Task: estimate the rev-vdW-DF2 result for CH2CH2I on Cl-precovered Mo(110) (8.9 Cl/nm²) (slab area 1.12 × 10⁻¹⁴ cm² per cell) (remark: the layer rearranges into a higher form than its reference, and a lower one may exist).
Answer: shortest C–Mo bond length between adsorbate and surface 2.34 Å, longest carbon-hydrogen bond length in the adsorbate 1.11 Å, d(C–C) in the adsorbate 1.50 Å and internal C-I bond length of the adsorbate 2.22 Å